DFT-r2SCAN gives the (10-1) face of IrBiO4 in P21/c (outermost layer Bi, subsurface IrO) a surface energy of 1.01 J/m². DFT-r2SCAN predicts that the (100) face of Al2Pd2La in P4/nmm (outermost layer Al2Pd2La, subsurface Al2Pd2La) has a surface energy of 1.26 J/m². DFT-r2SCAN predicts that the (010) surface of Ag(AsF6)F in Pnma (ending in 2 F over AgAsF3) has a surface energy of 0.11 J/m². DFT-r2SCAN gives the (110) face of In4Ba9N in I4/m (outermost layer Ba, subsurface In) a surface energy of 0.41 J/m². DFT-r2SCAN gives the (1-10) face of Ag3SbF12 in P-1 (outermost layer F, subsurface F and F) a surface energy of 0.24 J/m². r2SCAN+U predicts that the (001) face of MoGaCa2O6 in P21/c (outermost layer a half-occupied layer of Ca2O2, subsurface 2 O) has a surface energy of 1.39 J/m². r2SCAN+U predicts that the (10-11) face of 9R-barium manganite (outermost layer a half-occupied layer of BaO, subsurface Ba) has a surface energy of 0.87 J/m². DFT-r2SCAN gives the (101) face of ZnMg4Ba in Pmma (outermost layer a half-occupied layer of Mg, subsurface Ba) a surface energy of 0.68 J/m². r2SCAN+rVV10 predicts that the (100) face of TiBa3S5 in I4/mcm (outermost layer Ba, subsurface 2 S) has a surface energy of 0.64 J/m². DFT-r2SCAN gives the (11-22) surface of SiO2 in P6222 (ending in O over Si) a surface energy of 2.50 J/m². When SiO2 (amorphous) is measured, the mean surface energy is 0.26 J/m² (296 K, total surface energy, anhydrous, heat of solution). DFT-r2SCAN gives the (110) face of Au4Sc in I4/m (outermost layer Au, subsurface Au and Sc) a surface energy of 1.30 J/m². DFT-r2SCAN predicts that the (110) face of ordered Rb0.5Li0.5F in C2/c (outermost layer Li, subsurface F) has a surface energy of 0.43 J/m². DFT-r2SCAN gives the (001) face of HfSiS in P4/nmm (outermost layer S, subsurface Hf) a surface energy of 0.37 J/m². DFT-r2SCAN predicts that the (11-20) face of Fe2MgCu3O8 in R-3m (outermost layer a half-occupied layer of Cu2O4, subsurface CuMgFe2O4) has a surface energy of 1.37 J/m². DFT-r2SCAN gives the (0001) face of TaLiO2 in P63/mmc (outermost layer a half-occupied layer of Li, subsurface O) (remark: The ionisation energy lies outside the usual range, so it may be wrong) a surface energy of 1.14 J/m². DFT-r2SCAN predicts that the (0001) face of Nb3ZrC4 in R-3m (outermost layer a half-occupied layer of Nb, subsurface C, Nb, C and Zr) has a surface energy of 3.49 J/m². DFT-r2SCAN predicts that the (101) face of ScYSb in P4/nmm (outermost layer Sb, subsurface Sc) has a surface energy of 1.26 J/m². r2SCAN+rVV10 predicts that the (11-20) face of ordered Mg0.5Zn0.5Se in R3m (outermost layer MgZnSe2, subsurface MgZnSe2) has a surface energy of 0.57 J/m². DFT-r2SCAN gives the (010) face of double perovskite IrLa2NaO6 (outermost layer O, subsurface O and La) a surface energy of 1.25 J/m². DFT-r2SCAN predicts that the (11-20) surface of Zn3InAlO6 in R3m (ending in Zn3InAlO6 over Zn3InAlO6) has a surface energy of 1.21 J/m². r2SCAN+U predicts that the (100) face of beta-bismuth ferrite in Pnma (outermost layer 2 O, subsurface Bi) has a surface energy of 0.85 J/m². r2SCAN+rVV10 gives the (100) face of Ge2AsTe4 in C2/m (outermost layer a half-occupied layer of As, subsurface 2 Te) a surface energy of 0.25 J/m². DFT-r2SCAN predicts that the (100) surface of MnTaV2O8 in Cmmm (ending in 2 O over MnTaV2O4) has a surface energy of 0.58 J/m². r2SCAN+U gives the (001) surface of Ca2AlMoO6 in P21/c (ending in half a plane of Ca2O2 over 2 O) a surface energy of 1.50 J/m².